First-principles data

| compound | symmetry | theory | result | lab value |
|---|---|---|---|---|
| CeHf2O6 | Pca21 | DFT-HSE06 | calculated minimum direct band gap 3.58 eV | - |
| Ag3CsSe2 | C2/m | DFT-HSE06 | calculated minimum direct band gap 0.98 eV | - |
| VNaN2 | R-3m | DFT-HSE06 | calculated minimum direct band gap 0.27 eV | - |
| Sc2SrPo4 | P2/c | DFT-HSE06 | calculated minimum direct band gap 1.01 eV | - |
| ThCa2Sb2I2 | R-3m | DFT-HSE06 | calculated minimum direct band gap 1.50 eV | - |
| LiNa5B2P4 | P-1 | DFT-HSE06 | calculated minimum direct band gap 2.87 eV | - |
| Ag2Ga2TeSe3 | C2 | HSE06+D3 | calculated minimum direct band gap 1.46 eV; calculated density 5.93 g/cm^3; formation energy ΔEcp relative to the most competing phases 18 meV atom⁻¹ | - |
| phosphoryl nitride (PON) | Cc | DFT-HSE06 | calculated minimum direct band gap 7.28 eV | - |
| Li6Ca2CdO6 | R-3 | DFT-HSE06 | calculated minimum direct band gap 5.16 eV | - |
| UY2O6 | P-3m1 | DFT-HSE06 | calculated minimum direct band gap 3.46 eV | - |
| Sn2SiS4 | P2/c | DFT-HSE06 | calculated minimum direct band gap 1.69 eV | Sn2SiS4 (monoclinic, P21/c): band gap = 2.0 eV |
| Br5Cl | C2 | DFT-HSE06 | calculated minimum direct band gap 2.25 eV | - |
| AuCuNa4Sb2 | C2/m | DFT-HSE06 | calculated minimum direct band gap 1.00 eV | - |
| Cu2Ga2Te3S | Fmm2 | DFT-HSE06 | calculated minimum direct band gap 0.84 eV | - |
| BeCN2 | Cc | DFT-HSE06 | calculated minimum direct band gap 3.43 eV | - |
| LuLa5F18 | P1 | DFT-HSE06 | calculated minimum direct band gap 9.77 eV | - |
| sodium hydroselenide (NaHSe) | Pmn2_1 | DFT-HSE06 | calculated minimum direct band gap 3.48 eV | - |
| TaTiLaO6 | P312 | DFT-r2SCAN | calculated minimum direct band gap 4.05 eV | - |
| KB2PO6 | Pna21 | r2SCAN+rVV10 | calculated minimum direct band gap 6.14 eV | - |
| KIn(OH)4 | I-4 | DFT-HSE06 | calculated minimum direct band gap 5.03 eV | - |
| CaPbTe2 | P4/mmm | DFT-HSE06 | calculated minimum direct band gap 1.39 eV | - |
| cinnabar-type mercury oxide | - | DFT-HSE06 | calculated minimum direct band gap 2.77 eV | - |
| sodium azide (NaN3) | I-4m2 | DFT-HSE06 | calculated minimum direct band gap 5.58 eV | - |
| Ca2LuBiO6 | R-3 | DFT-HSE06 | calculated minimum direct band gap 3.99 eV | - |